Simulation summary

compound, space group, system, functional, result
dicopper tin trisulfide, "Cc, monoclinic", "(010) face, 16.9 Å film", LDA, electron affinity (EA) 5.02 eV
Ge2Bi2Te5, "Cm, monoclinic", -, GGA-PBEsol, mean interatomic distance between bismuth and its 6 nearest neighbouring atoms 3.100 Å
TaRe, "Cmmm, orthorhombic", "niobium incorporated on the tantalum sublattice, 1 in 16", LDA, "near-Fermi-level density of states (DOS, window half-width ≈ 0.4 eV) 0.539 states/eV per atom"
ordered Hf0.25Zr0.25Ti0.5O2, "Cmm2, orthorhombic", "bismuth incorporated on the hafnium sublattice, 1 in 4", HSEsol, computed widest gap in the density of states around EF 1.606 eV; computed highest occupied to lowest unoccupied eigenvalue gap 0.840 eV; total magnetization of the cell 1 μ_B; largest local spin magnetic moment μ_spin 0.129 μ_B
ilmenite nickel titanium oxide, -, "(0001) face, 18.4 Å film", GGA-PBE, largest local spin magnetic moment μ_spin 1.524 μ_B
silver aluminum ditelluride, "R-3m, rhombohedral", "neutral silver-on-aluminum antisite defect, 52-atom cell", r²SCAN, "near-Fermi-level density of states (DOS, window half-width ≈ 0.4 eV) 0.301 states/eV per atom"
CoPt2Ni, "Pmmm, orthorhombic", "(110) face, 8.6 Å film", BLYP, vacuum work function 4.75 eV
Cd2TeSe, P-4m2, -, PET-MAD-S 1.6+D3(BJ) (machine-learned potential), mean atomic volume 31.4 Å3/atom